DFT results

NH4B11O16(OH)2 [C2/c]
functional: HSE
computed band gap: 7.67 eV

yttrium cobalt indium germanide Y₄CoInGe₄ [C2/m, No. 12]
functional: r²SCAN
computed band gap: 0.00 eV

Cu₃SnBr₂F₆ [C2/m, No. 12]
functional: HSE
computed band gap: 0.31 eV

C₅H₄O₂N₄ [P1̄, No. 2]
functional: HSE
computed band gap: 4.19 eV